Simulation summary

* GaAsS4 (I-4): hybrid DFT (HSE06) electron effective mass 0.82 m₀
* KRbLaYTe3S (Pm): hybrid DFT (HSE06) (remark: doubtful) electron effective mass 0.58 m₀
* MgInAlTe4 (I-4): HISS+SOC electron effective mass 0.36 m₀
* NaLiSe (P4/nmm): DFT-LDA electron effective mass 0.22 m₀
* BeCuAgGeS4 (I-4): hybrid DFT (HSE06) (remark: doubtful) electron effective mass 0.28 m₀
* Zn6Se2TeS3 (P1): DFT (PBEsol) electron effective mass 0.13 m₀
* LiBiW2O8 (I-4): DFT-LDA electron effective mass 1.26 m₀
* SrPbSO6 (P312): PBEsol+D3(BJ) electron effective mass 0.43 m₀
* ordered Ge0.1Si0.9 (R3m): DFT (PBEsol) electron effective mass 0.26 m₀
* TiAs2O6H2 (P-3): rVV10 electron effective mass 1.46 m₀
* Sr2AlVO6 (Fm-3m): LDA+U (remark: doubtful) electron effective mass 1.26 m₀
* ScNaSSe (R3m): GAM electron effective mass 1.21 m₀
* Mg3PI3 (Pm): vdW-DF2 electron effective mass 0.23 m₀
* ordered BaS0.25Se0.75 (R-3m): rev-vdW-DF2 electron effective mass 0.41 m₀
* ordered TiPtGe0.5Si0.5 (R3m): WC electron effective mass 0.55 m₀
* ordered Mg0.25Cd0.5Zn0.25Te (R3m): DFT (PBEsol) electron effective mass 0.08 m₀
* TlGeSbI6 (P312): revTPSS electron effective mass 0.42 m₀
* Ag3LiS2 (R-3m): SCAN+rVV10 electron effective mass 0.41 m₀
* copper germanium sulphide (Cmc21): DFT (PBEsol) electron effective mass 0.08 m₀
* K2BiIO6 (Fm-3m): TASK electron effective mass 0.30 m₀
* SrSiAs2 (I-42d): AM05 electron effective mass 0.38 m₀
* Li5Cl4F (R-3m): DFT (PBEsol) electron effective mass 0.85 m₀
* BaBi2Al2O7 (R32): DFT (r2SCAN) electron effective mass 0.86 m₀
* Ga4GeSb2Te (I-42m): r2SCAN+D3(BJ) (remark: doubtful) electron effective mass 0.04 m₀